Calculated properties

With PBEsol, we obtain for the (110) surface of MgPb in P4/mmm (13.1 Å film) a DOS near EF (about ±0.2 eV) of 0.473 states/eV per atom.